Computed values

Task: estimate the LAK on r²SCAN geometries result for an O atom (bonded to 3 In; 2.46 Å from the defect) at an O vacancy (charge +2; the missing O was bonded to 3 In and 1 Ga; nearest metals In at 2.1 Å, Ga at 2.3 Å, In at 2.5 Å, In at 3.0 Å and Ga at 3.3 Å) in amorphous InGaZnO₄ (a-InGaZnO₄) (remark: such values missed their lab check; a learned potential made the glass; includes a lasting rearrangement of the glass).
Answer: NQCC C_Q for ¹⁷O 6.06 MHz